1. double perovskite barium zinc tungstate: hybrid DFT (HSE06) calculated energy band gap 4.51 eV
2. K$_3$MoO$_4$F (space group R3m): DFT (r2SCAN) misfit strain for the best symmetry-preserving match to Si(111) 3.1 %, minimum coincidence cell area A$_{min}$ on Si(111) (misfit ≤ 2%) 167 Å², misfit strain ε on Si(111) (optimal simple match with symmetry preserved) 3.1 %, ε$_{misfit}$ on Si(111) (best simple lattice match) 3.1 %